GaInLi (Pnma, no. 62), no spin / DFT (r2SCAN) / crystal density: 5.22 g cm⁻³ / E_coh: 2.49 eV/atom / density of states at the Fermi level: 0.211 per eV per atom
BiRb2H (Pnma, no. 62) / DFT (r2SCAN) / crystal density: 4.06 g cm⁻³ / energy above the convex hull of competing phases: 22 meV/atom
LiN (Immm) / DFT (r2SCAN) / crystal density: 1.90 g cm⁻³ / energy above the convex hull of competing phases: 124 meV/atom / E_coh: 3.45 eV/atom / density of states at the Fermi level: 0.16 per eV per atom
RbSb3O4I2 (P1) / DFT (r2SCAN) / crystal density: 4.66 g cm⁻³ / energy above the convex hull of competing phases: 72 meV/atom / E_coh: 3.48 eV/atom
AlPtCa (Cmcm, no. 63) / DFT (r2SCAN) / crystal density: 7.14 g cm⁻³ / E_coh: 4.76 eV/atom / density of states at the Fermi level: 0.459 per eV per atom
PdPt2Si (Cmcm, no. 63) / DFT (r2SCAN) / crystal density: 14.73 g cm⁻³ / energy above the convex hull of competing phases: 21 meV/atom / E_coh: 5.61 eV/atom / density of states at the Fermi level: 0.41 per eV per atom
Al2NaKTe4 (I-4, no. 82) / r2SCAN+rVV10 / crystal density: 3.84 g cm⁻³ / energy above the convex hull of competing phases: 40 meV/atom / E_coh: 3.29 eV/atom
Na2CaSiO4 (I-4) / DFT (r2SCAN) / crystal density: 2.61 g cm⁻³ / energy above the convex hull of competing phases: 66 meV/atom / E_coh: 5.20 eV/atom; vs measured: Na2CaSiO4 (isometric, P213): density = 2.79 g/cm³
Mg5Ca7Te4O24 (P1, no. 1) / DFT (r2SCAN) / crystal density: 4.67 g cm⁻³ / energy above the convex hull of competing phases: 17 meV/atom / E_coh: 5.02 eV/atom
KTaB2O6 (R-3, no. 148) / DFT (r2SCAN) / crystal density: 4.47 g cm⁻³ / energy above the convex hull of competing phases: 13 meV/atom / E_coh: 6.59 eV/atom
Rb2SeI2Cl4 (I4/m, no. 87) / r2SCAN+rVV10 / crystal density: 3.72 g cm⁻³ / energy above the convex hull of competing phases: 37 meV/atom / E_coh: 2.57 eV/atom
InAgPd4Si (P4/mmm, no. 123) / DFT (PBEsol) / crystal density: 10.25 g cm⁻³ / density of states at the Fermi level: 0.19 per eV per atom
MoZn3 (Pm-3m) / DFT (r2SCAN) / crystal density: 8.65 g cm⁻³ / E_coh: 2.58 eV/atom / density of states at the Fermi level: 0.22 per eV per atom
ZnMgNa2P2 (Ibam, no. 72) / r2SCAN+rVV10 / crystal density: 2.78 g cm⁻³ / energy above the convex hull of competing phases: 10 meV/atom / E_coh: 2.78 eV/atom
Al3YC3 (P63/mmc, no. 194) / r2SCAN+rVV10 / crystal density: 3.92 g cm⁻³ / energy above the convex hull of competing phases: -82 meV/atom / E_coh: 5.98 eV/atom
Th3Sb4 (I-43d, no. 220) / DFT (r2SCAN) / crystal density: 9.27 g cm⁻³ / energy above the convex hull of competing phases: -88 meV/atom / E_coh: 5.11 eV/atom